Simulation summary

Compound  Symmetry  System  Functional  Remark  Result
orthorhombic Ni2BiSbO8  Imm2, No. 44  -  HSE06  -  formation energy from the elements -1.00 eV per atom
monoclinic Cs4CdZnSi2  C2/m, No. 12  -  PBEsol  -  electron band mass 0.37 m₀
orthorhombic AlBN2  Pmm2, No. 25  -  HSE06  -  theoretical energy band gap 3.89 eV
orthorhombic InAl3As3P  Amm2, No. 38  -  AK13  -  hole conductivity effective mass (directional harmonic mean) 0.334 m₀
trigonal HfZrPtS6  P3m1, No. 156  -  HSE06+D3(BJ)  doubtful: it includes the strain energy of another functional's geometry  formation energy from the elements -1.39 eV per atom
Cd2Al2SiGeO8F2  C2  -2.4% uniaxial strain along [010]  r2SCAN  -  elastic strain energy 5.122 meV/atom; uniaxial stress (tension positive) -6.259 GPa
trigonal Ga2Al4P5As  P3m1, No. 156  -4.5% (0001) biaxial strain  PET-OMAD-S (machine-learned potential)  -  volume per atom 19.4 Å^3/atom
cubic MgPd2Ag  F-43m, No. 216  -  r2SCAN  -  volumetric mass density 8.967 g/cm3; mean nearest-neighbour distance 2.748 angstrom; lattice parameter along the a axis 6.346 angstrom; minimum Pd–neighbor distance d_min 2.748 angstrom